| Compound | Symmetry | Case | Functional | Remark | Result | experiment |
|---|---|---|---|---|---|---|
| Cs2NaLuAt6 | Fm-3m | neutral Na-on-At antisite, 30-atom cell, from the pure elements | PBEsol | - | energy of formation 3.22 eV | - |
| V2Pd3Au3 | Fmmm | - | r2SCAN | - | formation energy from the elements -0.18 eV per atom | - |
| Co3Si3Ge | Cm | - | SevenNet-0 (machine-learned potential) | - | θ_D from the mean sound velocity 388.5 K | - |
| LuScCF2 | C2/m | - | BEEF-vdW | - | θ_D from the mean sound velocity 371.9 K | - |
| Pb3O4 | Pbam | lead-site tellurium (TePb) (site 1 of 2), x_Te = 8.33% | HSE06 | - | calculated largest gap near E_F 1.894 eV; calculated energy of the lowest unoccupied state relative to the highest occupied state 1.894 eV | undoped Pb3O4 (red lead, P42/mbc): band gap 2.14 eV |
| AgTlGeF6 | P312 | O substituting for F, 5.56% O | PBEsol | - | M_tot per cell 1 Bohr magnetons; maximum local spin moment 0.378 Bohr magnetons | - |
| SnGe3C | Cm | - | BLYP | doubtful: it includes the strain energy of another functional's geometry | formation energy from the elements 0.56 eV per atom | - |
| AuInBi | C2/m | bismuth-site arsenic (AsBi), site fraction 1/8 | r2SCAN+SOC | doubtful: it includes the strain energy of another functional's geometry | substitution energy 0.40 eV | - |
| K2Mg2Si2O7 | P-31m | neutral silicon vacancy defect (VSi), calculated in a cell of 39 atoms | mTASK | - | M_tot per cell 4 Bohr magnetons; maximum local spin moment 0.840 Bohr magnetons | - |
| Sr2RuH6 (110) surface | Fm-3m | 8.0 Å slab | SevenNet-l3i5 (machine-learned potential) | - | γ_surf 0.42 J m⁻² | - |
| wolframite-type NiMoO4 | P2/c | oxygen-site fluorine (FO) (next to 1 Mo and 2 Ni), site fraction 1/16 | r2SCAN | not the ground state | M_tot per cell 7 Bohr magnetons; maximum local spin moment 1.623 Bohr magnetons | - |
| Nb3GaN | Cmcm | - | HSE06 | - | volume per atom 14.3 Å^3/atom | - |
| RhCo (001) surface | C2/m | 8.6 Å slab | PBEsol | - | average DOS within approximately ±0.2 eV of the Fermi level 1.537 states/eV per atom; spin polarization near the Fermi level -18.55 %; maximum local spin moment 1.873 Bohr magnetons | - |
| TbTi2Ga4 (101) surface | I4/mmm | 4.2 Å slab | r2SCAN | doubtful: the reference from which the result counts may be unsound | γ_surf 1.33 J m⁻² | - |
| rock salt MgTe | - | - | r2SCAN | - | incompressibility 50 GPa | - |
| TiPdNiAu (100) surface | I-4m2 | 5.8 Å slab | HSE06 | - | average DOS within approximately ±0.2 eV of the Fermi level 0.580 states/eV per atom | - |